Calculated properties

We ran HISS on Ga1 Sc2 Sn3 (0 0 1) in I4₁/amd (15.1 Å film) and found that its work function is 4.14 eV.
When Ge2 La1 Ni2 Zr1 (11-20) in P-3m1 (6.3 Å film) is calculated with r2SCAN+rVV10, the density of states within about 0.2 eV of the Fermi level is 0.855 states/eV per atom.
We ran DFT-PBEsol on Ag1 Sn5 (0 1 0) in Cmmm (14.7 Å film) and found that its work function is 4.15 eV.
We ran DFT-r2SCAN on Hf10 In3 Sb3 in P-62m and found that its density of states within about 0.4 eV of the Fermi level is 0.575 states/eV per atom.
When Ru1 Sn4 (1 1 0) in Ccce (8.2 Å film) is calculated with DFT-PBEsol (remark: doubtful), the density of states within about 0.2 eV of the Fermi level is 0.656 states/eV per atom.
When Pb_Al in Ag1 Al1 Ge1 O4 in I-4 (1 in 5) is calculated with DD-r2SCANH (remark: doubtful), the computed widest gap near the Fermi level is 2.472 eV.
When Ce1 Cl1 Te1 (0 0 1) in P4/nmm (8.1 Å film) is calculated with WC, the density of states within about 0.2 eV of the Fermi level is 3.395 states/eV per atom, the spin polarisation near the Fermi level is 99.58 % and the largest spin moment on one atom is 1.001 μB.
When Ge1 Rh1 Si2 Sr1 in I4mm is calculated with DFT-r2SCAN, the lattice constant a is 4.284 Å and the lattice constant c is 10.22 Å.
We ran DFT-PBEsol on Pd7 Pt2 (11-20) in P-31m (7.1 Å film) and found that its work function is 5.25 eV.
We ran DFT-r2SCAN on a neutral Ga-on-As antisite in InGa4As2Sb3 in Cm (30-atom cell, from the pure elements) (remark: doubtful: it includes the strain energy of another functional's geometry) and found that its defect formation energy is 1.54 eV.
We ran r2SCAN+D3(BJ) on Bi_Sn in Cd1 K2 Sn1 in Cmcm (1 in 8) (remark: doubtful) and found that its net spin moment of the cell is 0.227 μB and its largest spin moment on one atom is 0.013 μB.
We ran DFT (LDA) on v_Sc⁰ in Al2 Sc1 Si1 in I-4m2 (36-atom cell, from the pure elements) (remark: doubtful: it includes the strain energy of another functional's geometry) and found that its defect formation energy is 2.58 eV.
We ran DFT-PBEsol on Mg_W in scheelite-type BaWO₄ (25% Mg) and found that its net spin moment of the cell is 4 μB.
When Fe5 Ga1 in C2/m is calculated with DFT-PBEsol, the net moment is 1.81 μB/atom.
We ran DFT-HSE06 on the (110) surface of Hf3Zr2CN4 in I4mm (4.5 Å film) (remark: doubtful: it includes the strain energy of another functional's geometry) and found that its surface energy is 1.67 J/m2.
When v_Sb⁰ in Sb1 Zr2 in I4/mmm (30-atom cell, Zr-rich) is calculated with PET-OMat-S (machine-learned potential), the defect formation energy is 2.14 eV.
When Ge2 V1 (1 0 0) in I4/mmm (4.9 Å film) is calculated with WC, the computed band gap is 0.00 eV.
We ran DFT-r2SCAN on Mg1 Si1 Sr1 in Pnma and found that its lattice constant a is 7.817 Å, its lattice constant b is 4.606 Å, its lattice constant c is 8.454 Å, its density is 3.055 g/cm³, its mean distance to the nearest neighbour is 2.940 Å and its shortest distance between two atoms is 2.788 Å.
When the (11-20) surface of TlMnAsI6 in P312 (14.6 Å film) is calculated with DFT-r2SCAN (remark: doubtful: it includes the strain energy of another functional's geometry), the surface energy is 0.10 J/m2.
We ran r2SCAN+SOC on Ag3 Au1 in C2/m and found that its density of states within about 0.4 eV of the Fermi level is 0.259 states/eV per atom.
We ran DFT-r2SCAN on Pt substituting for Au (site 1 of 3) in Sr2Au4InSi3 in P-4m2 (12.5% Pt) and found that its density of states within about 0.4 eV of the Fermi level is 0.371 states/eV per atom.
We ran r2SCAN+SOC on Hᵢ⁰ in In2 Sc1 Zn1 in Cmcm (32-atom cell) and found that its density of states within about 0.4 eV of the Fermi level is 0.390 states/eV per atom.
We ran MS-PBEl on Ba3 Pd1 Sr2 in Immm and found that its density of states within about 0.2 eV of the Fermi level is 0.973 states/eV per atom.
We ran DFT (LDA) on P4 Pd2 Sr1 (1 0 0) in I4/mmm (6.9 Å film) and found that its density of states within about 0.2 eV of the Fermi level is 0.172 states/eV per atom.